First-principles data

formula	symmetry	system	method	remark	work function [eV]	experimental value
WC-type NbN(112̄0)	-	d_slab = 8.8 Å	PBE	-	4.02	NbN (phase not stated): work function = 3.92 eV
rhombohedral graphite (C)	-	atomically thin sheet, 4 monolayers	LDA	doubtful	4.52	C (graphene): work function = 4.5 eV (monolayer, pristine, undoped)
Nb2W2S4TeSe3	-	sheet	PBE	-	5.71	-
Y2AlSnGe2	-	(100) film, about 10 Å thick (on the ordered crystal's own axes)	PBE	-	3.11	-
orthorhombic PdGe(001)	-	d_slab = 12.7 Å	LDA	-	4.76	-
Y₃C₂I(112̄0)	P3̄m1	d_slab = 3.7 Å	PBE	-	2.21	-
NiCu	-	(001) slab, slab thickness ca. 8 Å, Miller indices {311} referred to the underlying cubic lattice	PBE	-	4.64	-
Mn2CdSi	P4/mmm	(110) surface, 5.8 Å film	RPBE	-	3.92	-
WGeSi(110)	I4mm	d_slab = 13.8 Å	PBE	-	4.33	-
CaF2-type NiSi₂(110)	-	d_slab = 15.2 Å	PBEsol	-	4.70	NiSi2 (Fm-3m): work function = 5.03 eV
IrCoSi2	P21	(001) surface, 4.6 Å film	PW91	doubtful: the k-mesh, or the interpolation on it, may be too coarse	4.76	-
Bi	-	(112̄0) slab, approximately 14 Å thick, with Ge on the outermost Bi sites	PBEsol	doubtful	4.42	-
delta-AuSn	P63/mmc	(11-20) surface, 6.5 Å film	LDA	-	4.65	-
CaAg₄Bi₂(101̄0)	R3̄m	d_slab = 4.2 Å	PBE	-	3.87	-
SrCaNi₄As₄(010)	C2/m	d_slab = 4.1 Å	WC	-	3.73	-
Ca₂N	-	(112̄0) slab, approximately 9 Å thick, with Sr on the outermost Ca sites	PBEsol	-	2.28	-
CoAuSi2	Pmn21	(100) surface, 5.2 Å film	r²SCAN+rVV10	-	4.73	-
CuSe₂(001)	Pnnm	d_slab = 9.5 Å	PBEsol	-	5.13	-
Mo₃Al(010)	Immm	d_slab = 4.4 Å	PW91	-	4.46	-
PdNiSi₂(010)	Pmc2₁	d_slab = 5.9 Å	AM05	-	4.19	-
TaNbC(112̄0)	P3m1	d_slab = 7.8 Å	PBEsol	-	3.60	-
WMo(100)	Cmmm	d_slab = 4.7 Å	PBE	-	3.46	-
FeCoMn₂(110)	F4̄3m	d_slab = 4.0 Å	r²SCAN+rVV10	-	4.40	-
GeBiSbTe₄	-	neutral Ge vacancy (V_Ge) in a sheet, calculated in a cell of 28 atoms	LDA	doubtful	5.42	-
WTiN₂(101̄0)	P3̄m1	d_slab = 4.9 Å	PBEsol	-	4.33	-
Zr	-	(112̄0) slab, slab thickness of about 8 Å	LDA	doubtful	3.35	-
TiW₃(100)	C2/m	d_slab = 4.5 Å	r2SCAN	-	4.70	-
HfTaNbC₃(110)	I4mm	d_slab = 9.0 Å	r2SCAN	doubtful	3.36	-
OsS₂(100)	Pnnm	d_slab = 18.0 Å	PBEsol	-	4.95	-
TiSSe	P3m1	atomically thin sheet, number of layers: 1	MS2	doubtful	5.45	-
rutile WO2	P42/mnm	(100) surface, 7.5 Å film	PBE	-	6.03	WO2 (P21/c): work function = 4.95 eV
Ba₂N(101̄1)	R3̄m	d_slab = 16.8 Å	AM05	-	0.15	-